Calculations on CoHfS$_3$ (space group P-3m1) with HSE06+D3 yield a calculated band gap of 1.41 eV.